DFT results

formula; symmetry; system; functional; remark; result; lab value
Zn3PbSSe3; Pmm2, no. 25; uniaxial strain ε = +0.5% along [010]; PBEsol; -; "elastic strain energy 0.020 meV per atom; stress along the uniaxial loading direction (positive for tension) 0.102 GPa"; -
Al2CuIr; Cmme, no. 67; uniaxial strain ε = -1.6% along [010]; HSEsol; -; calculated band gap 0.0 eV; -
CuNiSr2P2; P-6m2, no. 187; -; PET-OMat-S (machine-learned potential); -; formation energy -0.8 eV atom⁻¹; -
Zr4MgSr3O12; P-42m, no. 111; -; r²SCAN; -; formation energy -3.5 eV atom⁻¹; -
TaF3Cl; Pm-3m, no. 221; -; r²SCAN; -; formation energy -2.4 eV atom⁻¹; -
FeCeSi; P4/nmm, no. 129; (001) in-plane biaxial strain of +0.75%; PBEsol; -; "cell length a 4.022 angstrom; lattice constant c 6.535 angstrom; volumetric mass density 7.037 g cm⁻³; average nearest-neighbor distance 2.508 angstrom; shortest Fe nearest-neighbour distance 2.328 angstrom; largest Fe–ligand distance in the first coordination shell 2.328 angstrom"; unstrained FeCeSi (tetragonal, P4/nmm): a = 4.062, c = 6.752 Å (X-ray diffraction)
Cd2Pb2SSe3; R3m, no. 160; -; r²SCAN; -; directional harmonic mean hole mass ⟨1/m_h*⟩⁻¹ 0.701 m_e; -
Ga4In3P5As2; R3m; -1.5% biaxial strain in the (0001) plane; HSE06; -; calculated minimum vertical band gap 1.047 eV; -
Co2LiIO6; R3, no. 146; (10-10) in-plane biaxial strain of +1.5%; r²SCAN; -; cell volume per atom 10 Å^3/atom; -
Ba2IrAl; R3m; -; PBEsol; -; Debye temperature Θ_D from the average sound velocity 96.53 K; -
PtHfO4; Cmmm, no. 65; relaxed from Cmmm; MS-PBEl; doubtful: it includes the strain energy of another functional's geometry; structural energy difference relative to the I41md form -17.40 meV per atom; -
C22H10Cl4N2; P-1, no. 2; pressure: 1.5 GPa; optB88-vdW; doubtful; directional harmonic mean hole mass ⟨1/m_h*⟩⁻¹ 2.259 m_e; -
Si3As4; P-43m, no. 215; uniaxial strain ∥ [111]: -4.5%, transverse dimensions constant; r²SCAN; -; "elastic strain energy 21.42 meV per atom; stress along the uniaxial loading direction (positive for tension) -7.309 GPa"; -
Ag2Au2Ti7Zr; I4mm, no. 107; (001) in-plane biaxial strain of +2.25%; LAK; -; DOS near E_F (about ±0.4 eV) 0.601 states/eV per atom; -
Al6CuIr2Pt3; Cmmm, no. 65; -; AM05; doubtful: it includes the strain energy of another functional's geometry; formation energy -0.8 eV atom⁻¹; -
NiCoFe10; P-1, no. 2; -; r²SCAN; -; calculated band gap 0.0 eV; -
C2Br3N; P2_1/c, no. 14; pressure: 1.5 GPa; rVV10; -; calculated minimum vertical band gap 2.762 eV; -
Ga4Ca5Ge; P4/mmm, no. 123; -; r²SCAN; -; formation energy -0.5 eV atom⁻¹; -
SnV2S5Te; P3m1; -; rev-vdW-DF2; -; cell volume per atom 20 Å^3/atom; -
Ag3Zr; Pm-3m, no. 221; -; r2SCAN+SOC; -; DOS near E_F (about ±0.2 eV) 1.342 states/eV per atom; -
Al4NiY2Ge2; I4/mmm, no. 139; (110) in-plane biaxial strain of -3.6%; LDA; -; DOS near E_F (about ±0.2 eV) 0.353 states/eV per atom; -
ReTe2; P-6m2; on the lattice of WTe2; LDA; doubtful; net spin moment 0.1 μ_B/atom; -
IrPbBaGe2; I4mm, no. 107; -; HSE06; without LO-TO splitting; ω_max(Γ) 213 cm⁻¹; -
Co13Rh3; Cmm2, no. 35; -; MACE-MPA-0 (machine-learned potential); -; cell volume per atom 12 Å^3/atom; -